Calculations on Au4LaPd (F-43m) with r2SCAN yield a unscreened plasma energy of free electrons of 4.33 eV, a lowest plasmon of 9.72 eV, a plasmonic quality −ε1/ε2 at 633 nm of 0.28, a sunlight absorbed by an opaque piece of 41 %, a daylight through a 10 nm film of 29 % and a mean interband ε2 from 800 to 2500 nm of 32.
With r2SCAN+rVV10, we obtain for Sb4ScY3 (Cmmm) a unscreened plasma energy of free electrons of 2.27 eV, a lowest plasmon of 15.12 eV, a sunlight absorbed by an opaque piece of 59 %, a daylight through a 10 nm film of 34 %, a width of hyperbolic range of 0.00 eV and a mean interband ε2 from 800 to 2500 nm of 9.1.
With r2SCAN, we obtain for Mo5Ta3 (Immm) a unscreened plasma energy of free electrons of 6.80 eV, a least unscreened plasma energy over polarisations of 5.70 eV, a lowest plasmon of 11.28 eV, a plasmonic quality −ε1/ε2 at 633 nm of 0.11, a sunlight absorbed by an opaque piece of 35 % and a daylight through a 10 nm film of 17 %.
Calculations on L10 silver antimony ditelluride with r2SCAN+rVV10 yield a unscreened plasma energy of free electrons of 4.54 eV, a least unscreened plasma energy over polarisations of 3.83 eV, a plasmonic quality −ε1/ε2 at 633 nm of 2.2, a sunlight absorbed by an opaque piece of 22 %, a daylight through a 10 nm film of 38 % and a mean interband ε2 from 800 to 2500 nm of 78.
With r2SCAN, we obtain for P3Rh4TiY2 (P-4m2) a unscreened plasma energy of free electrons of 2.14 eV, a least unscreened plasma energy over polarisations of 2.09 eV, a lowest plasmon of 18.52 eV, a sunlight absorbed by an opaque piece of 52 %, a daylight through a 10 nm film of 24 % and a width of hyperbolic range of 0.00 eV.
With r2SCAN, we obtain for PdPt2Ti5 (P-4m2) a unscreened plasma energy of free electrons of 3.19 eV, a least unscreened plasma energy over polarisations of 2.47 eV, a lowest plasmon of 12.26 eV, a plasmonic quality −ε1/ε2 at 633 nm of 0.21, a sunlight absorbed by an opaque piece of 39 % and a daylight through a 10 nm film of 25 %.
With r2SCAN, we obtain for Sr2MgIr4Ga3 (P-4m2) a unscreened plasma energy of free electrons of 3.30 eV, a least unscreened plasma energy over polarisations of 2.64 eV, a lowest plasmon of 13.40 eV, a sunlight absorbed by an opaque piece of 43 %, a daylight through a 10 nm film of 23 % and a width of hyperbolic range of 0.00 eV.
Calculations on CaPdPb (P-62m) with r2SCAN yield a unscreened plasma energy of free electrons of 3.69 eV, a least unscreened plasma energy over polarisations of 3.35 eV, a lowest plasmon of 10.29 eV, a sunlight absorbed by an opaque piece of 43 %, a daylight through a 10 nm film of 24 % and a width of hyperbolic range of 0.00 eV.
With r2SCAN, we obtain for Au5GeSr2 (I4mm) a unscreened plasma energy of free electrons of 3.78 eV, a least unscreened plasma energy over polarisations of 2.59 eV, a lowest plasmon of 9.72 eV, a plasmonic quality −ε1/ε2 at 633 nm of 0.44, a sunlight absorbed by an opaque piece of 38 % and a daylight through a 10 nm film of 32 %.
With r2SCAN, we obtain for CInZr2 MAX phase (P63/mmc) a unscreened plasma energy of free electrons of 3.84 eV, a least unscreened plasma energy over polarisations of 1.79 eV, a lowest plasmon of 15.54 eV, a sunlight absorbed by an opaque piece of 48 %, a daylight through a 10 nm film of 24 % and a width of hyperbolic range of 0.00 eV.
Calculations on Hf6In2Rh (P-62m) with r2SCAN yield a unscreened plasma energy of free electrons of 3.49 eV, a least unscreened plasma energy over polarisations of 1.97 eV, a lowest plasmon of 14.89 eV, a sunlight absorbed by an opaque piece of 46 %, a daylight through a 10 nm film of 26 % and a width of hyperbolic range of 0.00 eV.
With r2SCAN, we obtain for GaRhZr6 (R-3) a unscreened plasma energy of free electrons of 3.11 eV, a lowest plasmon of 16.17 eV, a plasmonic quality −ε1/ε2 at 633 nm of 0.36, a sunlight absorbed by an opaque piece of 34 %, a daylight through a 10 nm film of 19 % and a width of hyperbolic range of 0.00 eV.